First-principles data

crystal; space group; case; functional; remark; result
hexagonal dinickel silicide(101̄0) surface; -; terminated by a half-occupied layer of Ni over NiSi; r2SCAN meta-GGA; -; surface energy γ 2.16 J m⁻²
Ga₂SbSe₄; #126; Sb vacancy; r2SCAN+rVV10 with HSE06 band edges; -; "zero-phonon line for hole capture in charge state -2 1.44 eV; Franck–Condon shift for hole capture at charge -2 0.99 eV; average phonon energy for hole capture in charge state -2 9 meV; lower bound on the HR factor for hole capture at charge -2 106.5; classical nonradiative hole-trapping barrier (defect charge -2 before capture) 0.05 eV"
PSe; P21/c; (100) surface, ending in Se over 2 P, from the bulk band edges; HSE06 hybrid DFT; -; electron affinity χ 3.32 eV
AlCr₅Se₈(311) surface; #216; terminated by Cr (out of 3 Cr) over 2 Se (out of 3 Se) and Cr, from the bulk band edges; HSE06 hybrid DFT; -; E_vac − E_VBM 4.73 eV
rutile tin dioxide; -; Sn vacancy next to a F atom occupying an O lattice site; PBE0; "the host may rearrange around F_O–v_Sn(+1); the host may rearrange around F_O–v_Sn(0); F_O–v_Sn can rearrange into a lower defect"; E(+/0) - E_VBM 1.92 eV
Gd₂Ti₄O₁₁(101̄) surface; #15; terminated by O over O and Gd, from the bulk band edges; r2SCAN meta-GGA; -; electron affinity χ 3.92 eV
Mg3Ta2O8; C2/c; (010) surface, ending in 2 Mg over 2 O, from the bulk band edges; r2SCAN meta-GGA; -; E_vac − E_VBM 7.21 eV
Ba₂TaO₄(103) surface; #139; terminated by a half-occupied layer of O over O and Ba; r2SCAN meta-GGA; -; work function 2.90 eV
CrFe₆Ge(100) surface; #123; terminated by CrFe₃ over Fe₃Ge and, on the other side, terminated by Fe₃Ge over CrFe₃; r2SCAN meta-GGA; -; "average surface energy of the two slab faces 1.91 J m⁻²; average tensile surface stress (τ11 + τ22)/2 1.4 N/m"
orthorhombic-I zirconia; #61; Ta atom occupying a Zr lattice site; r2SCAN with HSE06 band edges; -; "zero-phonon line for hole capture in charge state 0 4.50 eV; Franck–Condon shift for hole capture at charge 0 0.73 eV; average phonon energy for hole capture in charge state 0 78 meV; lower bound on the HR factor for hole capture at charge 0 9.4; classical nonradiative hole-trapping barrier (defect charge 0 before capture) 4.83 eV; emission peak energy for radiative hole capture in charge state 0 3.77 eV"
BaNb2O6; C2221; Ba migration by the vacancy mechanism, charge: 2, path: the easiest; HSE06 on a learned potential's paths; -; migration barrier Em 1.88 eV
ordered In₀.₁₂₅Ga₀.₈₇₅Sb; #216; one gallium and one indium atom with their lattice sites swapped, charge: 0; r2SCAN+rVV10; -; close anti-site pair energy -0.18 eV
Mg₂Mn₃ScS₈; #12; one manganese and one scandium atom with their lattice sites swapped, charge: 0; r2SCAN meta-GGA; -; close anti-site pair energy 0.00 eV
AgPSe3F6; C2/m; -; r2SCAN+rVV10; -; "layer height h from lowest to highest nucleus 7.36 Å; repeat distance per layer in the bulk 7.49 Å; nearest atom-pair distance across the interlayer gap 2.79 Å"
ordered Ag₂Te₀.₅Se₂.₅; #87; -; r2SCAN meta-GGA; -; V/N 21.9 Å3/atom
BaCaMnTe₃(001) surface; #63; terminated by a half-occupied layer of Ca over Te, from the bulk band edges; HSE06 hybrid DFT; -; E_vac − E_VBM 4.70 eV